First-principles data

crystal, symmetry, system, functional, remark, result
AuRhCu2, P4/mmm, -, HISS, doubtful: it relaxed to a cell whose proportions differ from the given one's by over 8%, calculated energy band gap 0.00 eV
tetragonal CoNi₂Al₃, P4/mmm, -, LDA, -, density of states N(E) averaged over approximately EF ± 0.2 eV 0.487 states/eV per atom
tetragonal Pt₄Ta₃Nb, I4/mmm, -, PET-MAD-S 1.6 (machine-learned potential), -, arithmetic mean of the Voigt and Reuss shear moduli 115.2 GPa; Hill Young's modulus EH 296.1 GPa; stiffness matrix element C11 422.1 GPa; stiffness matrix element C12 97.21 GPa; stiffness matrix element C13 155.7 GPa; stiffness matrix element C33 416.7 GPa
tetragonal Mo₂IrSi₃, P4/mmm, +1% biaxial strain parallel to (110), HSE06, -, lowest Γ-point phonon frequency excluding acoustic modes (imaginary reported as negative) 34.45 cm-1
trigonal Be₆Te₅O, P31m, -, r²SCAN, -, mh* (harmonic average over directions) 0.362 m0; arithmetic mean of the Voigt and Reuss shear moduli 48.16 GPa; Hill Young's modulus EH 117.8 GPa; ω_max(Γ) of the simulation cell 603.9 cm-1; ΔE_mix vs. P63mc BeO and P63mc BeTe 212.3 meV atom⁻¹; isotropic Poisson ratio (VRH) 0.223
tetragonal Fe₂CoPtNi₂, P4mm, -1.6% biaxial strain parallel to (110), mTASK, -, calculated energy band gap 0.00 eV
α′-Ag₃In, -, +3.38% shear deformation between [001] and [110], HISS, doubtful, elastic strain energy 3.697 meV atom⁻¹
ZnCdTe2, Pmc21, -, HSE06, -, average volume per atom 32.0 Å³ per atom
tetragonal NiRuAl₂, I4̄m2, -, PBEsol, -, lowest Γ-point phonon frequency excluding acoustic modes (imaginary reported as negative) 160.7 cm-1
rhombohedral Cd₃PbSe₄, R3m, -, SevenNet-0 (machine-learned potential), -, bulk modulus B 38 GPa
γ-Ge3N4, Fd-3m, "+2% uniaxial strain along [001], other dimensions held", HSE06, -, mean NN distance 1.927 Å; shortest Ge–X distance (X in the first shell) 1.903 Å; largest Ge–ligand distance in the first coordination shell 2.015 Å
MgCdSTe, P3m1, +0.5% uniaxial strain along [0001], PBEsol, -, elastic strain energy 0.113 meV atom⁻¹; axial stress under uniaxial loading (tensile positive) 0.277 GPa
monoclinic In₃BN₂As₂, Cm, in the Ga₃BN₂As₂ lattice, HSE06, -, density of states N(E) averaged over approximately EF ± 0.2 eV 0.031 states/eV per atom
monoclinic ZrMoS₄, Pm, -, HSE06+D3(BJ), without LO-TO splitting, maximum zone-center phonon frequency (no LO-TO splitting) 418 cm-1
trigonal Al₆As₅Sb, P3m1, -, r²SCAN, doubtful: two programs disagree under PBEsol, c 20.09 Å
cubic TiRuAl₂, F4̄3m, -, PBEsol, -, heat of formation -0.56 eV/atom